Simulation summary

[r²SCAN-D4//PBE0-D3(BJ)] gas-phase reaction AsH2(NiPr2) → AsH3 + iPrN=CMe2 (remark: not checked against measurements): reaction enthalpy at 298 K = 20.7 kJ/mol
[ωB97M(2)//PBE0-D3(BJ)] gas-phase reaction cyclo[CH(CH3)CH2CH2CH2CH2CH2] → cyclo[C(CH3)CH2CH2CH2CH2CH] + H2 (remark: not checked against measurements): reaction enthalpy at 298 K = 118.3 kJ/mol
[ωB97M-V//PBE0-D3(BJ)] the gas-phase reaction TiCp2Me2 + H2 → TiCp2HMe + CH4 (remark: not checked against measurements): reaction enthalpy at 298 K = -48.9 kJ/mol, Gibbs energy of reaction at 298 K and 1 bar = -59 kJ/mol, Gibbs energy of reaction at 500 K and 1 bar = -64 kJ/mol, Gibbs energy of reaction at 700 K and 1 bar = -68 kJ/mol
[PW6B95-D3(BJ)//ωB97X-D3(BJ)] gas-phase reaction Si(CH3)2(N(CH3)2)2 + cyclo[NHSiH2NHSiH2] → Si(CH3)2(N(CH3)2)(cyclo[NSiH2NHSiH2]) + HN(CH3)2, second reactant: a molecular model of a silazane ring of two Si; surface modeled: silicon nitride (remark: not checked against measurements; a structure keeps a stray imaginary mode): reaction enthalpy at 298 K = -28.8 kJ/mol